Calculations on HfMoS4 in C2/c with rVV10 yield a calculated band gap of 0.0 eV.